wurtzite AlN, Ga<sub>Al</sub>–Si<sub>Al</sub>, in its lowest form at each charge by DFT-HSE06 (remark: not checked against measurements) -> ΔE^f (q = -1, E<sub>F</sub> = E<sub>v</sub>, hydrostatic, ΔV/V<sub>0</sub> = -1.5%) 119 meV, ΔE^f (q = -1, E<sub>F</sub> = E<sub>v</sub>, hydrostatic, ΔV/V<sub>0</sub> = +1.5%) -125 meV, ΔE<sub>form</sub> (-2% biaxial strain, (001) plane, q = -1, E<sub>F</sub> at VBM) 190 meV, ΔE<sub>form</sub> (+2% biaxial strain, (001) plane, q = -1, E<sub>F</sub> at VBM) -277 meV, formation energy at -1% strain under [100] uniaxial stress relative to the unstrained crystal, charge state -1, energetically most favourable orientation, Fermi level at the valence band maximum 35 meV, formation energy at +1% strain under [100] uniaxial stress relative to the unstrained crystal, charge state -1, energetically most favourable orientation, Fermi level at the valence band maximum -52 meV
diamond-cubic Ge (Fd-3m), B<sub>Ge</sub>–S<sub>Ge</sub>, in its lowest form at each charge by DFT-HSE06 -> ΔE^f (q = +1, E<sub>F</sub> = E<sub>v</sub>, hydrostatic, ΔV/V<sub>0</sub> = -1.5%) -99 meV, ΔE^f (q = +1, E<sub>F</sub> = E<sub>v</sub>, hydrostatic, ΔV/V<sub>0</sub> = +1.5%) 91 meV, formation energy relative to the unstrained crystal at -2% biaxial strain in the (001) plane, most stable orientation, defect charge +1, Fermi energy at the valence band edge -95 meV, formation energy relative to the unstrained crystal at +2% biaxial strain in the (001) plane, most stable orientation, defect charge +1, Fermi energy at the valence band edge 315 meV, formation energy at -1% strain under [110] uniaxial stress relative to the unstrained crystal, charge state +1, energetically most favourable orientation, Fermi level at the valence band maximum -14 meV, formation energy at +1% strain under [110] uniaxial stress relative to the unstrained crystal, charge state +1, energetically most favourable orientation, Fermi level at the valence band maximum 38 meV
alpha-Al<sub>2</sub>O<sub>3</sub>, N<sub>O</sub>–Si<sub>Al</sub>, in its lowest form at each charge by DFT-HSE06 (remark: the supercell may bias an open shell's anisotropy; not checked against measurements) -> ΔE^f (q = +1, E<sub>F</sub> = E<sub>v</sub>, hydrostatic, ΔV/V<sub>0</sub> = -1.5%) -8 meV, ΔE^f (q = +1, E<sub>F</sub> = E<sub>v</sub>, hydrostatic, ΔV/V<sub>0</sub> = +1.5%) 8 meV, ΔE<sub>form</sub> (-2% biaxial strain, (001) plane, q = +1, E<sub>F</sub> at VBM) 40 meV, ΔE<sub>form</sub> (+2% biaxial strain, (001) plane, q = +1, E<sub>F</sub> at VBM) 164 meV, formation energy at -1% strain under [100] uniaxial stress relative to the unstrained crystal, charge state +1, energetically most favourable orientation, Fermi level at the valence band maximum -6 meV, formation energy at +1% strain under [100] uniaxial stress relative to the unstrained crystal, charge state +1, energetically most favourable orientation, Fermi level at the valence band maximum 14 meV
HfZrO4 (Pc), F on O's site next to Sr on Hf's site, an ordered alloy, in its lowest form at each charge by DFT-HSE06 (remark: not checked against measurements) -> ΔE^f (q = -1, E<sub>F</sub> = E<sub>v</sub>, hydrostatic, ΔV/V<sub>0</sub> = -1.5%) 273 meV, ΔE^f (q = -1, E<sub>F</sub> = E<sub>v</sub>, hydrostatic, ΔV/V<sub>0</sub> = +1.5%) -263 meV, ΔE<sub>form</sub> (-2% biaxial strain, (001) plane, q = -1, E<sub>F</sub> at VBM) 429 meV, ΔE<sub>form</sub> (+2% biaxial strain, (001) plane, q = -1, E<sub>F</sub> at VBM) -428 meV, change in defect formation energy at -1% strain under uniaxial stress along [100], charge state -1, Fermi level at the VBM 51 meV, change in defect formation energy at +1% strain under uniaxial stress along [100], charge state -1, Fermi level at the VBM -52 meV
zinc-blende GaP, point defect Re<sub>Ga</sub>, in its lowest form at each charge by DFT-HSE06 (remark: a doubtful electronic state; not checked against measurements) -> ΔE^f (q = +1, E<sub>F</sub> = E<sub>v</sub>, hydrostatic, ΔV/V<sub>0</sub> = -1.5%) 5 meV, ΔE^f (q = +1, E<sub>F</sub> = E<sub>v</sub>, hydrostatic, ΔV/V<sub>0</sub> = +1.5%) -4 meV, formation energy relative to the unstrained crystal at -2% biaxial strain in the (001) plane, most stable orientation, defect charge +1, Fermi energy at the valence band edge 62 meV, formation energy at -1% strain under [110] uniaxial stress relative to the unstrained crystal, charge state +1, energetically most favourable orientation, Fermi level at the valence band maximum 56 meV, formation energy at +1% strain under [110] uniaxial stress relative to the unstrained crystal, charge state +1, energetically most favourable orientation, Fermi level at the valence band maximum 35 meV
4H-SiC (P63mc), As on Si's site next to Ga on Si's site, in its lowest form at each charge by DFT-HSE06 (remark: not checked against measurements) -> hydrostatic strain-induced shift in formation energy for charge state q = 0 at ΔV/V = -1.5% 136 meV, hydrostatic strain-induced shift in formation energy for charge state q = 0 at ΔV/V = +1.5% -132 meV, strain-induced shift in formation energy under -2% in-plane biaxial strain on (001), charge state q = 0 329 meV, strain-induced shift in formation energy under +2% in-plane biaxial strain on (001), charge state q = 0 -313 meV, change in defect formation energy at -1% strain under uniaxial stress along [100] for charge state 0, most favorable orientation 62 meV, change in defect formation energy at +1% strain under uniaxial stress along [100] for charge state 0, most favorable orientation -65 meV
face-centered cubic Pt, point defect S<sub>Pt</sub> by DFT-PBEsol (remark: this method missed its lab check) -> formation energy change ΔE<sub>form</sub> for a -1.5% hydrostatic change in cell volume 47 meV, formation energy change ΔE<sub>form</sub> for a +1.5% hydrostatic change in cell volume -59 meV, change in defect formation energy at +2% biaxial strain in the (111) plane, most favorable orientation -105 meV, ΔE<sub>form</sub> (+1% strain, uniaxial stress ∥ [100], most stable orientation) -13 meV
zinc-blende AlAs, point defect Cu<sub>Al</sub>, in its lowest form at each charge by DFT-HSE06 (remark: not checked against measurements) -> ΔE^f (q = -1, E<sub>F</sub> = E<sub>v</sub>, hydrostatic, ΔV/V<sub>0</sub> = -1.5%) -22 meV, ΔE^f (q = -1, E<sub>F</sub> = E<sub>v</sub>, hydrostatic, ΔV/V<sub>0</sub> = +1.5%) 18 meV, formation energy relative to the unstrained crystal at -2% biaxial strain in the (001) plane, most stable orientation, defect charge -1, Fermi energy at the valence band edge -179 meV, formation energy relative to the unstrained crystal at +2% biaxial strain in the (001) plane, most stable orientation, defect charge -1, Fermi energy at the valence band edge -224 meV, formation energy at -1% strain under [110] uniaxial stress relative to the unstrained crystal, charge state -1, energetically most favourable orientation, Fermi level at the valence band maximum -111 meV, formation energy at +1% strain under [110] uniaxial stress relative to the unstrained crystal, charge state -1, energetically most favourable orientation, Fermi level at the valence band maximum -55 meV